With r²SCAN, we obtain for Dy2MgS3 (P-3m1) a D(E) averaged from about 0.2 eV below to about 0.2 eV above EF of 1.956 states/eV per atom, a spin polarisation of the electronic states near the Fermi level of -91.50 % and a maximum site-projected spin moment of 4.447 μ_B.
Calculations on Co2O3 (Ia-3) (keeping the Mn2O3 lattice) with OFR2 (remark: doubtful: the cell isn't fully relaxed) yield a D(E) averaged from about 0.4 eV below to about 0.4 eV above EF of 0.438 states/eV per atom, a spin polarisation of the electronic states near the Fermi level of -19.92 % and a maximum site-projected spin moment of 1.822 μ_B.
Calculations on C14H14N4O6 (P-1) (+3% axial strain along [100] at fixed cross-section) with vdW-DF-cx yield a calculated smallest valence-to-conduction band gap at the same k-point of 1.818 eV.
With r²SCAN, we obtain for AgPdK5O2 (P4/mmm) (uniaxially strained by +1% along [001]) a volume of 29.2 Å3/atom.
Calculations on Fe2MnNb3 (P4/mmm) with PBEsol yield a wavenumber of the lowest-lying optical phonon at the Brillouin zone centre (negative if imaginary) of 86.11 cm-1.
Calculations on SnSi4C5 (Cm) with r²SCAN yield a CBM effective mass of 0.29 m₀.
Calculations on Pb5SnZnSe7 (R3m) (at 3 GPa) with r²SCAN yield a volumetric change of -5.911 %.
Calculations on MnV2 (I4/mmm) with LDA yield a wavenumber of the lowest-lying optical phonon at the Brillouin zone centre (negative if imaginary) of 228.6 cm-1.
Calculations on InGeTe3 (R-3) (-4.5% biaxial strain in the (0001) plane, other dimensions held) with PET-MAD-S 1.6+D3(BJ) (machine-learned potential) yield an E_strained − E_unstrained of 40.85 meV per atom and a mean in-plane stress (negative in compression) of -5.146 GPa.
Calculations on Al2Ag5 (I4/mmm) with optB88-vdW yield a D(E) averaged from about 0.2 eV below to about 0.2 eV above EF of 0.242 states/eV per atom.
With LDA, we obtain for Ruddlesden-Popper FeSr2O4 (↑↓↑↓ spin order) a total magnetic moment per atom of 0.00 Bohr magnetons per atom.
Calculations on ordered Cd0.5Zn0.5Te (R3m) ((0001) biaxial strain, ε = -2%) with bond-order (force field) yield an E_strained − E_unstrained of 5.088 meV per atom and a mean in-plane stress (negative in compression) of -1.412 GPa.
With GW (G0W0@HSE06), we obtain for AlCr (Fd-3m) ((110) biaxial strain, ε = +1.5%) a calculated electronic band gap of 0.93 eV.
With LDA, we obtain for SiS (Cmc2_1) (uniaxially strained by +2.25% along [100]) an E_strained − E_unstrained of 5.220 meV per atom and a stress along the uniaxial loading direction (positive for tension) of 3.551 GPa.
With MACE-MPA-0 (machine-learned potential), we obtain for FePd5Sb (P4/mmm) a formation energy from the elements of -0.24 eV/atom.
With HSE06, we obtain for Ga5PdRu4 (P4/mmm) a formation energy from the elements of -0.55 eV/atom.